Computed values

(0001)-oriented β-Si₃N₄ covered by NH₂ and NH species at respective areal densities of 6.0 and 6.0 per nm², etch step (*N)2(*NH)SiCl + HF(g) + H2O(g) → (*N)2(*NH)SiF + HCl(g) + H2O(g) (HF replacing Cl, with H2O as the proton's relay), A_cell = 1.50 nm² by HSE06-D3(BJ)//r²SCAN+rVV10 with a CCSD(T) cluster correction (remark: r2SCAN+rVV10 missed its lab check on barriers; a higher saddle may lie on the way) => ΔE‡ relative to the adsorbed reactants 2.25 eV
hydroxylated α-cristobalite SiO₂(101) (single silanols, 4.9 OH/nm²), reaction Zn-O-H* + InMe3 → Zn-O-InMe2* + CH4 (next cycle's ligand exchange; following O-H* + ZnMe2 → O-ZnMe* + CH4 and then O-ZnMe* + H2O → O-Zn(OH)* + CH4; the grafted Zn is bonded to one O and one OH of the surface), A_cell = 1.63 nm² by r²SCAN+rVV10 (remark: this method missed its lab check on barriers; a lower path may exist) => barrier height ΔE‡ referenced to the adsorbed reactant state 0.91 eV, energy of the transition state with respect to the infinitely separated reactants -0.20 eV
H-Si(111) surface with each top Si atom singly terminated, etch step (*Si)GeCl3 + HF(g) + H2O(g) → *SiH + GeCl3F(g) + H2O(g) (HF breaking the last Ge-Si back bond, with H2O as the proton's relay), A_cell = 1.15 nm² by HSE06-D3(BJ)//r²SCAN+rVV10 with a ωB97M-V cluster correction (remark: r2SCAN+rVV10 missed its lab check on barriers) => ΔE‡ relative to the adsorbed reactants 3.03 eV, ETS (relative to separated reactants) 2.30 eV, transition-state energy relative to the adsorbed products 2.44 eV